Computed values

According to r²SCAN+U, Li3Mn3Ti2O10 [P-1] has a compression modulus of 91 GPa.

According to r2SCAN, Th2PbC [R-3m, rhombohedral] has a compression modulus of 88 GPa.